DFT results

gaspéite (nickel carbonate), spin polarization neglected; PBE; energy relative to the ferromagnetic start 733.6 meV per Ni atom
tetragonal Ni<sub>8</sub>CN in P4/mmm, ↑↓↑↓ spin stacking of (100) planes; PBEsol (remark: doubtful: it includes the strain energy of another functional's geometry); energy relative to the ferromagnetic start 0.05 meV per Ni atom
NiWO4 in P2/c, spins alternating (001) planes; BLYP (remark: doubtful: it includes the strain energy of another functional's geometry); energy relative to the ferromagnetic start -11.74 meV per Ni atom
cubic nickel (Ni) in Fm-3m, ↑↓↑↓ spin stacking of (001) planes; r²SCAN (remark: doubtful: it includes the strain energy of another functional's geometry); energy relative to the ferromagnetic start 104.2 meV per Ni atom
cubic NiCdAg<sub>3</sub>Se<sub>4</sub> in P-43m, ↑↓↑↓ spin stacking of (110) planes; PBE (remark: doubtful); energy relative to the ferromagnetic start 13.07 meV per Ni atom
tetragonal Ni<sub>2</sub>Pd in I4/mmm, spin polarization neglected; WC (remark: doubtful: it includes the strain energy of another functional's geometry); energy relative to the ferromagnetic start 58.91 meV per Ni atom
Ni<sub>2</sub>ZnO<sub>4</sub> spinel, spin polarization neglected; LDA (remark: doubtful: it includes the strain energy of another functional's geometry); energy relative to the ferromagnetic start 36.99 meV per Ni atom
tetragonal AuNi in P4/mmm, ↑↓↑↓ spin stacking of (110) planes; r²SCAN+rVV10 (remark: doubtful: it includes the strain energy of another functional's geometry); energy relative to the ferromagnetic start 8.53 meV per Ni atom